Simulation summary

Compound, Symmetry, Case, Functional, Remark, Result
barite (BaSO4), -, "(100) surface, slab thickness = 8.8 Å", DFT (LDA), -, conduction band minimum below the vacuum level 1.41 eV
Zr2Ti2VN5, "R-3m, rhombohedral", "neutral vanadium monovacancy (v_V), supercell size: 40 atoms, reference: pure elements", SG4, doubtful: it includes the strain energy of another functional's geometry, energy of formation 2.35 eV